Calculated properties

formula  system  functional  remark  result
HfO2:Si (Pca2₁, Si on 9.38% of cation sites)  no applied stress, one SQS realization with cell contents Hf29Si3O64  PBEsol  not checked against measurements; the polar phase is strongly distorted  a lattice parameter 5.284 Å; lattice constant b 4.956 Å; cell length c 5.011 Å
AlN with dual cation substitution by Mg (12.5%) and Zr (12.5%) in the layered-hexagonal (h-BN-type) phase, layers held planar  no applied stress, one SQS realization with cell contents Al36Mg6Zr6N48  r2SCAN  not checked against measurements  a lattice parameter 3.386 Å; cell length c 4.280 Å
planar-constrained hexagonal h-Al0.75Sc0.25N with 2.08% of the cations replaced by B  no applied stress, one SQS realization with cell contents Al35Sc12BN48  r2SCAN  not checked against measurements  a lattice parameter 3.375 Å; cell length c 4.290 Å
Ce-doped anatase TiO2 (1 Ce replacing Ti per 16 f.u.)  stress-free, space group C2, the ideal anatase cell's axes a ≤ b  r2SCAN+rVV10  not checked against measurements  unit cell parameter a 3.803 Å; lattice parameter b 3.803 Å; unit-cell dimension c 9.711 Å; formula-unit volume 35.11 Å3; largest departure of a unit-cell angle from 90° 0.1 deg